Calculated properties

crystal; symmetry; functional; result
WCu; P4/nmm; DFT-LDA; "mean density of states in a window of roughly ±0.2 eV centred on EF 0.538 states/eV per atom; ⟨vF⟩ 4.285 10⁵ m/s"
GeSi₄; R3m; hybrid DFT (HSE06); calculated lowest direct bandgap 2.006 eV